Simulation summary

Q: What does r2SCAN-L give for Zr2GaSb3 (space group P-4m2, No. 115)?
A: The energy of formation is -0.61 eV/atom.